DFT results

The initial uptake of MoOCl4 after the inhibitor bis(dimethylamino)dimethylsilane (100 Pa; a full layer wherever it stays) on bare TiN(100) versus amorphous SiO2 with 4.1 OH per nm² (precursor at 10 Pa) was studied in transition-state theory on r2SCAN+rVV10 (no better than guessing on published processes) (remark: this method missed its lab check on sticking probabilities; first steps on ideal surfaces, not a film's selectivity; one patch of a glass that a learned potential made; the slab has a lower form; this approach missed its lab check on selectivity), where its log10 of the uptake rate on TiN(100) over that on SiO2 (250 °C) equals 7.6.